Q: What does TASK give for the (110) surface of CaYIr (space group F-43m, cubic) (slab thickness = 7.1 Å)?
A: The calculated Eg^dir is 0.204 eV.

Q: What does BEEF-vdW give for the (0001) surface of Nb5Mo4 (space group P-3m1, trigonal) (slab thickness = 8.3 Å)?
A: The vacuum work function is 3.94 eV.

Q: What does r2SCAN+SOC give for niobium on the copper site (Nb_{Cu}) in L12 AuCu3 (space group Pm-3m, cubic) (1/24 substitution)?
A: The density of electronic states g(E) within roughly 0.4 eV on either side of the Fermi level is 0.385 states/eV per atom.

Task: estimate the mTASK result for Cs2P2MnSe6 (space group P21/c).
Answer: largest local magnetic moment (spin contribution) 4.627 Bohr magnetons

Q: What does HSE06+D3(BJ) give for a neutral selenium self-interstitial (Se_{i}) in Hf3TiSe8 (space group R-3m, rhombohedral) (24-atom host supercell, chemical potentials taken from the elemental phases) (remark: doubtful: it includes the strain energy of another functional's geometry)?
A: The formation enthalpy is 1.08 eV.

Q: What does r²SCAN give for RbNa2SbO4 (space group I222, orthorhombic)?
A: The a-axis lattice constant is 5.952 Å, the lattice parameter b is 5.952 Å, the c is 7.644 Å, the mass density is 3.890 g/cm3, the average nearest-neighbor distance is 2.123 Å and the avg. distance from Sb to its 4 NNs is 1.893 Å.

Task: estimate the HISS result for the (10-10) surface of Mn3Cu4Ge2 (space group P-62m, hexagonal) (slab thickness = 17.9 Å).
Answer: vacuum work function 4.26 eV

Q: What does PBEsol give for LiScTiRuO6 (space group P21, monoclinic) (remark: doubtful: two programs disagree under PBEsol)?
A: The largest local magnetic moment (spin contribution) is 1.354 Bohr magnetons.